Computed values

We ran DFT-HSE06 on a Cr1 Ni1 P1(010) slab (Pnma) (7.0 Å thin film) (remark: not the ground state) and found that its calculated E_gap is 0.0 eV.